formula; system; functional; remark; piezoelectric constant d33 [pm/V]; piezoelectric constant d31 [pm/V]; piezoelectric constant d32 [pm/V]; piezoelectric constant d15 [pm/V]; piezoelectric constant d24 [pm/V]; piezoelectric constant d33,f of a clamped film (along c) [pm/V]
cation-codoped polar orthorhombic HfO2 containing Sc (3.12% of cation sites) and V (3.12% of cation sites); zero stress, single Hf30ScVO64 SQS, single domain, axis 1 ∥ long axis, axis 3 ∥ P (fluorite reference); DFT (LDA); not checked against measurements; -4.2; -8.4; -3.4; -7.4; 3.7; -6.77